First-principles data

Calculations on CdBrI (P3m1) with PBE+D3(BJ) yield an enthalpy of formation of -1.0 eV/atom.
Calculations on wurtzite ZnSe (P63mc) with LDA (remark: doubtful: it includes the strain energy of another functional's geometry) yield an enthalpy of formation of -0.6 eV/atom. In the lab, ZnSe (F-43m) shows a formation enthalpy of -163 kJ/mol (298 K).
Calculations on rhombohedral Pd6TeSe5 (R32) with GGA-PBE (remark: doubtful: it includes the strain energy of another functional's geometry) yield an enthalpy of formation of -0.2 eV/atom.
Calculations on a sheet of BN (P-6m2) (1 layer) with LDA yield an enthalpy of formation of -1.5 eV/atom.